First-principles data

compound	symmetry	theory	remark	ΔE_mix vs. P4/mmm ScMnCo₂C and P4/mmm ScMnFe₂C [meV atom⁻¹]
orthorhombic Sc₂Mn₂FeCo₃C₂	Fmmm	HSE12	doubtful: it includes the strain energy of another functional's geometry	15.22